Calculated properties

Q: What does PBE give for the (11$\bar{2}$0) HfWN$_2$ surface (No. 187) (8.8 Å film)?
A: The surface energy is 2.30 J/m2.

Q: What does r²SCAN give for the neutral point defect V$_{\mathrm{In}}$ (next to 6 As, 1 Ga and 1 In) in In$_5$GaAs$_6$ (No. 38) (24-atom cell)?
A: The density of states within about 0.4 eV of the Fermi level is 0.313 states/eV per atom.

Q: What does PBEsol give for a sheet of Hf2ZrS6 (C2/m) (1 layer)?
A: The ionization energy is 6.35 eV.

Q: What does r²SCAN give for SiGe (No. 45)?
A: The calculated band gap is 0.00 eV.
When Si0.5Ge0.5 (alloy, amorphous) is measured, the optical gap is 1.45 eV (film, hydrogenated a-Si,Ge:H, about 50 at.% Ge, glow discharge, Tauc plot).

Q: What does PBE+D3(BJ) give for a sheet of gamma-GaSe (R3m) (2 layers)?
A: The ionization energy is 5.48 eV.
Experiment gives GaSe (phase not stated) an ionisation energy of 5.4 eV.

Q: What does PBEsol give for the point defect As$_{\mathrm{S}}$ in alpha-Hg$_3$S$_2$Cl$_2$ (1 in 8)?
A: The net spin moment of the cell is 1 μB and the largest spin moment on one atom is 0.264 μB.

Q: What does SevenNet-0+D3(BJ) (machine-learned potential) give for a 2D form of BiSb$_3$Te$_6$ (No. 8) (2 layers)?
A: The cleavage energy is 0.43 J/m2.

Task: estimate the PBE+D3(BJ) result for a 2D form of Sb$_2$Te$_3$ (No. 166) (1 layer).
Answer: cleavage energy 0.49 J/m2

Q: What does Stillinger-Weber (force field) give for Zn2SSe (R3m)?
A: The volume is 21.4 Å³/atom.

Task: estimate the PET-OMat-S (machine-learned potential) result for the point defect Pb$_{\mathrm{In}}$ in InGaPAs (No. 25) (under -1% of biaxial strain in the (001) plane ({001} on the underlying tetragonal axes), 1 in 8).
Answer: substitution energy 1.21 eV

Q: What does PBEsol give for the neutral point defect Hf$_{\mathrm{i}}$ in Hf$_4$ZrC$_5$ (No. 12) (30-atom cell)?
A: The density of states within about 0.4 eV of the Fermi level is 0.225 states/eV per atom.

Task: estimate the HSE06@PBE result for the (110) chalcopyrite AgInS$_2$ surface (No. 122) (4.2 Å film).
Answer: electron affinity 3.89 eV

Task: estimate the r²SCAN result for HfTiGeSiO$_8$ (No. 6).
Answer: mean electron mass 1.15 m_e

Task: estimate the PBEsol result for the point defect Hf$_{\mathrm{Ti}}$ in Ti$_2$PbC (No. 194) (1 in 16).
Answer: substitution energy 0.02 eV

Task: estimate the LDA result for Si7CGe6 (R3m).
Answer: density of states within about 0.4 eV of the Fermi level 0.075 states/eV per atom

Task: estimate the PBE result for Si5C2Ge3 (Cm).
Answer: density of states within about 0.4 eV of the Fermi level 0.159 states/eV per atom